HSE06 hybrid DFT run on Cs2PdAs in Cmcm finished: calculated band gap = 0.0 eV